Compound  Space group  Case  Theory  Vacuum work function [eV]
Co1 Ga1 Ru1 V1(110) surface  P4mm, tetragonal  6.3 Å thick film  rev-vdW-DF2  5.03